Computed values

crystal & symmetry & theory & result \\
\hline
NiPt$_2$Fe & P4/mmm & EAM (force field) & lowest optical phonon frequency at Γ (imaginary shown as negative) 101.5 1/cm \\
Al$_6$AsP$_2$Sb$_3$ & C2/m & DFT (PBEsol) & N(E) within ~0.4 eV of E$_F$ 0.356 states/eV per atom \\